- AgInS2(100) in Pmn2_1, No. 31, slab thickness = 6.2 Å: PBEsol+D3(BJ) electron affinity 4.5 eV
- Co2CdSi in Cmmm, No. 65: DFT (r2SCAN) near-Fermi-level density of states (DOS, window half-width ≈ 0.4 eV) 0.582 states/eV per atom, G_Hill 89.63 GPa, aggregate Young's modulus Y (VRH) 229.6 GPa, polycrystalline Poisson's ratio ν (Hill average) 0.281, longitudinal sound speed in the polycrystalline material 5.816 km/s, transverse wave speed c_T in a polycrystalline solid 3.212 km/s
- GaAl2P3 in P31m, Sn substituting for Ga, 1 in 6: r2SCAN+D3(BJ) substitutional energy 2.0 eV
- Y3Cu4Si4 in C2/m, No. 12, Zn-on-Cu substitution, 1 of 12 replaced: optB88-vdW (remark: doubtful: it includes the strain energy of another functional's geometry) substitutional energy 0.1 eV
- Co3Pd5Ni2 in P3m1, No. 156: DFT (r2SCAN) near-Fermi-level density of states (DOS, window half-width ≈ 0.4 eV) 1.068 states/eV per atom, spin polarization around the Fermi energy -64.27 %, highest spin magnetic moment among all atomic sites 2.178 μB
- CrZrCN(11-20) in R3m, No. 160, slab thickness = 4.7 Å: HSE12s (remark: not the ground state) calculated band gap 0.0 eV
- HfS3 in P21/m, La substituting for Hf, 1 in 8: vdW-DF-cx (remark: doubtful: it includes the strain energy of another functional's geometry) substitutional energy 0.7 eV
- SrMn2Sb2 in P-3m1: TM highest spin magnetic moment among all atomic sites 4.054 μB
- Sb6STe8, neutral Sb monovacancy (site 3 of 3) in a sheet, pure-element reservoirs, 30-atom supercell: DFT (LDA) (remark: doubtful: it includes the strain energy of another functional's geometry) formation energy 2.5 eV
- ScZr8, (10-10) film, about 7 Å thick ({11-20} on the underlying hexagonal axes), with Ta for the outermost Zr: DFT (PBEsol) average nearest-neighbor distance 2.857 Å, thickness between the outermost atoms 4.628 Å, distance from a substituted site to the nearest host atom in the film 2.748 Å
- Ta6WMo5 in C2/m, No. 12, Ti-on-Mo substitution (site 3 of 3), 1 of 10 replaced: PET-OMat-S (machine-learned potential) substitutional energy 0.4 eV
- MnGe2 in Fmmm, No. 69: MS0 near-Fermi-level density of states (DOS, window half-width ≈ 0.4 eV) 0.262 states/eV per atom, spin polarization around the Fermi energy 57.63 %, highest spin magnetic moment among all atomic sites 1.097 μB